Simulation summary

VCu<sub>2</sub>AgSe<sub>4</sub> in P-42m
functional: r2SCAN meta-GGA
first moment of the normalized silver partial phonon density of states: 88 cm⁻¹
first moment of the normalized copper partial phonon density of states: 147 cm⁻¹
first moment of the normalized vanadium partial phonon density of states: 286 cm⁻¹
first moment of the normalized selenium partial phonon density of states: 162 cm⁻¹

SrRh<sub>2</sub>P<sub>4</sub>O<sub>14</sub> in P-1
functional: r2SCAN meta-GGA
first moment of the normalized strontium partial phonon density of states: 112 cm⁻¹
first moment of the normalized rhodium partial phonon density of states: 258 cm⁻¹
first moment of the normalized phosphorus partial phonon density of states: 636 cm⁻¹
first moment of the normalized oxygen partial phonon density of states: 535 cm⁻¹

PtN<sub>2</sub>O<sub>6</sub> in P2<sub>1</sub>/c
functional: r2SCAN+rVV10
first moment of the normalized platinum partial phonon density of states: 148 cm⁻¹
first moment of the normalized nitrogen partial phonon density of states: 916 cm⁻¹
first moment of the normalized oxygen partial phonon density of states: 530 cm⁻¹

Sr3Al2WO9 in P-3m1
functional: r2SCAN meta-GGA
first moment of the normalized strontium partial phonon density of states: 144 cm⁻¹
first moment of the normalized aluminum partial phonon density of states: 402 cm⁻¹
first moment of the normalized tungsten partial phonon density of states: 208 cm⁻¹
first moment of the normalized oxygen partial phonon density of states: 448 cm⁻¹

RbC<sub>4</sub>O<sub>2</sub>N<sub>2</sub>H<sub>3</sub>S in C2/m
functional: r2SCAN meta-GGA
first moment of the normalized rubidium partial phonon density of states: 65 cm⁻¹
first moment of the normalized carbon partial phonon density of states: 909 cm⁻¹
first moment of the normalized oxygen partial phonon density of states: 480 cm⁻¹
first moment of the normalized nitrogen partial phonon density of states: 758 cm⁻¹
first moment of the normalized hydrogen partial phonon density of states: 1703 cm⁻¹
first moment of the normalized sulfur partial phonon density of states: 238 cm⁻¹

CuEr2B4O10 in P21/c
functional: r2SCAN meta-GGA
first moment of the normalized erbium partial phonon density of states: 143 cm⁻¹
first moment of the normalized copper partial phonon density of states: 218 cm⁻¹
first moment of the normalized boron partial phonon density of states: 823 cm⁻¹
first moment of the normalized oxygen partial phonon density of states: 556 cm⁻¹

SnZnSbP in I2<sub>1</sub>2<sub>1</sub>2<sub>1</sub>
functional: r2SCAN+rVV10
first moment of the normalized zinc partial phonon density of states: 143 cm⁻¹
first moment of the normalized tin partial phonon density of states: 131 cm⁻¹
first moment of the normalized antimony partial phonon density of states: 129 cm⁻¹
first moment of the normalized phosphorus partial phonon density of states: 273 cm⁻¹

KMnSb in P4/nmm
functional: r2SCAN+rVV10
first moment of the normalized potassium partial phonon density of states: 117 cm⁻¹
first moment of the normalized manganese partial phonon density of states: 148 cm⁻¹
first moment of the normalized antimony partial phonon density of states: 106 cm⁻¹

ordered CuIn<sub>0.5</sub>Ga<sub>0.5</sub>Te<sub>2</sub> in I-42m
functional: r2SCAN+rVV10
first moment of the normalized copper partial phonon density of states: 127 cm⁻¹
first moment of the normalized indium partial phonon density of states: 116 cm⁻¹
first moment of the normalized gallium partial phonon density of states: 160 cm⁻¹
first moment of the normalized tellurium partial phonon density of states: 118 cm⁻¹

Cu2InAlS4 in I-42m
functional: r2SCAN meta-GGA
first moment of the normalized copper partial phonon density of states: 112 cm⁻¹
first moment of the normalized indium partial phonon density of states: 123 cm⁻¹
first moment of the normalized aluminum partial phonon density of states: 324 cm⁻¹
first moment of the normalized sulfur partial phonon density of states: 274 cm⁻¹

Ba<sub>3</sub>SiS<sub>5</sub> in I4/mcm
functional: r2SCAN+rVV10
first moment of the normalized barium partial phonon density of states: 84 cm⁻¹
first moment of the normalized silicon partial phonon density of states: 402 cm⁻¹
first moment of the normalized sulfur partial phonon density of states: 211 cm⁻¹

BaAs<sub>2</sub>O<sub>6</sub> in P6<sub>3</sub>/mcm
functional: r2SCAN meta-GGA
first moment of the normalized barium partial phonon density of states: 105 cm⁻¹
first moment of the normalized arsenic partial phonon density of states: 316 cm⁻¹
first moment of the normalized oxygen partial phonon density of states: 496 cm⁻¹

TbPO4 in I41/amd
functional: r2SCAN meta-GGA
first moment of the normalized terbium partial phonon density of states: 150 cm⁻¹
first moment of the normalized phosphorus partial phonon density of states: 652 cm⁻¹
first moment of the normalized oxygen partial phonon density of states: 517 cm⁻¹

spinel ZnY<sub>2</sub>S<sub>4</sub>
functional: r2SCAN meta-GGA
first moment of the normalized yttrium partial phonon density of states: 151 cm⁻¹
first moment of the normalized zinc partial phonon density of states: 127 cm⁻¹
first moment of the normalized sulfur partial phonon density of states: 232 cm⁻¹

BiTe2 in C2/m
functional: r2SCAN+rVV10
first moment of the normalized bismuth partial phonon density of states: 68 cm⁻¹
first moment of the normalized tellurium partial phonon density of states: 93 cm⁻¹

IrCoAsO<sub>6</sub> in P-31c
functional: r2SCAN+U
centroid of the phonon DOS: 393 cm⁻¹
Debye temperature from the mean lattice vibrational frequency: 754 K
largest gap in the vibrational density of states (VDOS): 44 cm⁻¹
vibrational zero-point energy: 73.1 meV atom⁻¹
c<sub>v</sub> at 298 K: 0.388 kJ/(kg K)